Computed values

According to PBE+D3(BJ), Ag2 P2 S3 Te3 (Cm, no. 8) (remark: doubtful: it includes the strain energy of another functional's geometry) has a mixing enthalpy with respect to C2/m AgPS3 and C2/m AgPTe3 of 56.00 meV per atom.